We ran r2SCAN+rVV10 on KCeCoSe₃ [Cmcm] and found that its states at the Fermi level is 0.40 per eV per atom.
When Hf₂ZrCu₆ [P6/mmm] is calculated with r2SCAN, the formation energy is -0.14 eV/atom.
We ran r2SCAN on ScZrIrPd [F-43m] and found that its interband ε2 (3 eV) is 7.3 and its interband ε2 (5 eV) is 13.
We ran r2SCAN on PdPtZnGa [F-43m] and found that its unscreened plasma energy of free electrons is 7.94 eV, its lowest plasmon is 14.19 eV, its plasmonic quality −ε1/ε2 at 633 nm is 1.4, its sunlight absorbed by an opaque piece is 27 %, its daylight through a 10 nm film is 54 % and its mean interband ε2 from 800 to 2500 nm is 10.
We ran r2SCAN on IrPtZnGa [F4̄3m] and found that its colour CIELAB (L*) is 76, its colour CIELAB (a*) is 1, its colour CIELAB (b*) is 2 and its colour CIELAB (C*) is 2.
When YMg₅Pd₂ [Immm] is calculated with r2SCAN, the elastic constant (C11) is 69.7 GPa, the elastic constant (C12) is 46.8 GPa, the elastic constant (C13) is 60.7 GPa, the elastic constant (C22) is 104 GPa, the elastic constant (C23) is 38.0 GPa and the elastic constant (C33) is 94.0 GPa.
When Ba₂Ga₇Al [P4̄m2] is calculated with r2SCAN, the field gradient Vzz (Ba) is 4.26 ×10²¹ V/m², the field gradient's asymmetry (Ba) is 0.17, the quadrupole coupling size (Ba) is 24.3 MHz, the highest NQR line (Ba) is 12.2 MHz, the field gradient Vzz (Al) is -2.08 ×10²¹ V/m² and the field gradient's asymmetry (Al) is 0.00.
We ran r2SCAN+U+rVV10 on Rb₂LiTiCl₆ [C2/m] and found that its calculated band gap is 1.78 eV.
When Tl₃MoF₆ [R3̄m] is calculated with r2SCAN+U, the nearest neighbours (Mo–F) is 2.06 Å and the nearest neighbours (Tl–F) is 2.57 Å.
When Hf₄NbC₄ [I4/m] is calculated with r2SCAN, the mean interband ε2 from 800 to 2500 nm is 24.
When Ni₄IrCu₃ [P2/c] is calculated with r2SCAN, the mean Bader charge (Ni) is 0.06 e, the mean Bader charge (Ir) is -0.60 e and the mean Bader charge (Cu) is 0.11 e.
We ran r2SCAN+U on Li₂FeOsO₆ [R3] and found that its magnetisation is 0.48 T and its spin polarisation at Fermi level is -100 %.
When Li₂MnSbSe₄ [P2/m] is calculated with r2SCAN, the nearest neighbours (Mn–Se) is 2.65 Å, the nearest neighbours (Li–Se) is 2.70 Å and the nearest neighbours (Sb–Se) is 2.79 Å.
When C₁₃H₁₂O₃ [P2₁] is calculated with r2SCAN+rVV10, the shear modulus is 5.9 GPa, the Young's modulus is 15.2 GPa, the Poisson ratio is 0.29, the density is 1.38 g/cm³, the hydrostatic bulk modulus is 11.4 GPa and the universal anisotropy index is 1.1.
When LaScW₂C₃ [Cm] is calculated with r2SCAN, the reflectance (450 nm) is 42 %, the reflectance (550 nm) is 42 %, the reflectance (633 nm) is 48 % and the reflectance (650 nm) is 49 %.
When Rb₂TcI₅Br [I4mm] is calculated with r2SCAN+rVV10, the mean Bader basin volume (Rb) is 30.2 Å³, the mean Bader basin volume (Tc) is 15.5 Å³, the mean Bader basin volume (I) is 46.0 Å³ and the mean Bader basin volume (Br) is 39.0 Å³.